DFT results

compound & symmetry & case & functional & remark & CBM depth below vacuum [eV] & experiment \\
\hline
BiSb & R3m & (11-20) surface, 6.7 Å film & DFT-PBE & - & 4.14 & - \\
tetragonal SrHfO3 & I4/mcm & (100) surface, 5.8 Å film & DFT-PBE & - & 1.83 & - \\
trigonal SnGe₂SeTe₂ & P3m1, trigonal & (112̄0)-oriented surface, 6.3 Å film & DFT (r2SCAN) & - & 4.25 & - \\
beta-cristobalite SiO₂ & I4̄2d, tetragonal & (110)-oriented surface, 7.1 Å film & r²SCAN+D4 & - & 4.04 & SiO2 (amorphous): electron affinity 0.9 eV (298 K) \\
orthorhombic ordered Ge₀.₅Si₀.₅O₂ & Pmn2₁, orthorhombic & (100)-oriented surface, 7.0 Å film & HSE06@PBE & - & 5.50 & - \\
B1 AlN & - & (001)-oriented surface, 6.1 Å film & DFT (r2SCAN) & - & 1.26 & AlN (phase not stated): electron affinity 1.9 eV (clean surface, approximate) \\
orthorhombic Ga₃AsSb₂ & Imm2, orthorhombic & (100)-oriented surface, 6.4 Å film & DFT-PBE & - & 4.54 & - \\
In2PAs & I-42d & (110) surface, 8.4 Å film & DFT (LDA) & - & 4.02 & - \\
InGaSSe & - & ultrathin sheet & LAK & doubtful & 3.40 & - \\
BAs & - & Va_{As}⁰ defect in a sheet, 32-atom cell & DFT-PBEsol & - & 4.81 & - \\
Cd4HgTe5 & I-4 & (100) surface, 5.1 Å film & RPBE & - & 3.25 & - \\
CaCuP & P63/mmc & (11-20) surface, 4.0 Å film & DFT-PBE & - & 2.90 & - \\